Computed values

methyl-functionalized amorphous SiO2 (model of SiOCH) with 2.8 Si-CH3/nm² and 1.4 OH/nm², reaction O-H* + TiI4 → O-TiI3* + HI, supercell area of 1.45 nm² by r2SCAN+rVV10 (remark: one patch of a glass that a learned potential made; the slab may have a lower form) → H–I separation at the saddle point for the bond that forms 1.84 angstrom, Ti–O separation at the saddle point for the bond that forms 1.90 angstrom, d_TS(O–H) of the bond cleaved in the reaction 1.27 angstrom, d_TS(Ti–I) of the bond cleaved in the reaction 3.34 angstrom, lower bound on the imaginary frequency of the transition state 737 cm⁻¹, ΔZPE‡ relative to the separated reactants -0.16 eV